DFT results

Crystal & Space group & Method & Result \\
\hline
GaIr$_{3}$V$_{2}$ & P4/mmm & r²SCAN & magnetic moment 0.00 μB per atom \\
HgAl2Br8 & C2/m & r²SCAN+rVV10 & formation energy -1.04 eV atom⁻¹ \\
GaMnCrNb & F$\bar{4}$3m & r²SCAN & 4d-projected local density of states at the Fermi level per eV per niobium atom 0.012; 3d-projected local density of states at the Fermi level per eV per chromium atom 0.012; 3d-projected local density of states at the Fermi level per eV per manganese atom 0.069; 4s-projected local density of states at the Fermi level per eV per gallium atom 0.001; 4p-projected local density of states at the Fermi level per eV per gallium atom 0.002 \\
SbH$_{3}$SO$_{4}$F$_{6}$ & P$\bar{1}$ & r²SCAN+rVV10 & linear pressure coefficient of E$_{g}$ -29.0 meV/GPa; calculated change in band gap per unit volumetric strain 0.44 eV; calculated derivative of the smallest direct gap with respect to ln V 0.00 eV; bulk modulus B 15.2 GPa \\